crystal  symmetry  functional  bulk elastic modulus [GPa]
Fe6Sn6Zr  P6/mmm  r²SCAN  114
SrCa2SbN  P4/mmm  r²SCAN  58